Crystal, Space group, Method, Result
orthorhombic TiMo2Ge6, "C222, No. 21", r2SCAN meta-GGA, volume 15.3 Å³ per atom
Ca2CuGe6, Amm2, r2SCAN meta-GGA, states at the Fermi level per eV per atom of its element (Ca 3d) 0.29; states at the Fermi level per eV per atom of its element (Cu 3d) 0.090; states at the Fermi level per eV per atom of its element (Ge 4s) 0.036; states at the Fermi level per eV per atom of its element (Ge 4p) 0.32
tetragonal VPd9In2, "P4/mmm, No. 123", r2SCAN meta-GGA, field gradient Vzz (In) 1.00 ×10²¹ V/m²; field gradient's asymmetry (In) 0.00; quadrupole coupling size (In) 18.8 MHz; highest NQR line (In) 3.13 MHz
monoclinic Pt8Ga2Si, "C2/m, No. 12", r2SCAN meta-GGA, colour CIELAB (L*) 80; colour CIELAB (a*) 0.00; colour CIELAB (b*) 3; colour CIELAB (C*) 4
tetragonal Ni7AlSn2As2, "I4/mmm, No. 139", r2SCAN meta-GGA, field gradient Vzz (Al) -0.35 ×10²¹ V/m²; field gradient's asymmetry (Al) 0.00; quadrupole coupling size (Al) 1.24 MHz; highest NQR line (Al) 0.372 MHz; field gradient Vzz (Sn) 6.40 ×10²¹ V/m²; field gradient's asymmetry (Sn) 0.00
monoclinic ZrTa3N6, "P2_1/m, No. 11", r2SCAN meta-GGA, resistivity times mean free path along worst axis 111 ×10⁻¹⁶ Ω m²
monoclinic Na2PuSe2S, "C2/m, No. 12", r2SCAN meta-GGA, "sizes of spin moments (with spin-orbit coupling, Pu) 3.91 μB; net spin moment (with spin-orbit coupling) 3.87 μB per formula unit"
tetragonal Sc4Sb2N, "I4/mmm, No. 139", r2SCAN meta-GGA, mean Bader basin volume (Sc) 11.9 Å³; mean Bader basin volume (Sb) 39.5 Å³; mean Bader basin volume (N) 14.1 Å³
monoclinic TiCrSi4, "P2, No. 3", r2SCAN meta-GGA, log moment slope with log volume 8.49; hydrostatic bulk modulus 159 GPa
tetragonal MgPtAuIn, "P4mm, No. 99", r2SCAN meta-GGA, interband ε2 (0.5 eV) 33; interband ε2 (0.75 eV) 50; interband ε2 (1 eV) 43; interband ε2 (1.25 eV) 25; interband ε2 (1.5 eV) 16; interband ε2 (2 eV) 17
rhombohedral ScIn2Se4, "R-3m, No. 166", r2SCAN+rVV10, energy of formation -1.03 eV per atom
tetragonal Ca3EuCl4F4, "P4mm, No. 99", r2SCAN shifted to the HSE06 gap, refractive index at 589 nm (across c) 1.73; refractive index at 589 nm (along c) 1.69
cubic HfZrCoNi, "F-43m, No. 216", r2SCAN meta-GGA, mean Bader charge (Hf) 1.32 e; mean Bader charge (Zr) 1.37 e; mean Bader charge (Co) -1.31 e; mean Bader charge (Ni) -1.38 e
orthorhombic La3NBr6, "Pbca, No. 61", r2SCAN+rVV10, nearest neighbours (La–N) 2.29 Å; nearest neighbours (La–Br) 2.98 Å
orthorhombic GaRhS3, "Pnma, No. 62", r2SCAN with spin–orbit coupling, r2SCAN gap with the coupling 1.71 eV
monoclinic Tl3In3CrBr8, "C2/m, No. 12", r2SCAN+U+rVV10, net moment 0.00 μB per atom